{"formula": "Ta₂N₃", "sg": "Cmcm", "xc": "r²SCAN", "magnetization M [μB per atom]": 0.00}
{"formula": "(110)-oriented Ir₆ZnGa₄Al surface", "sg": "P4mm", "xc": "r²SCAN", "electron work function [eV]": 5.06}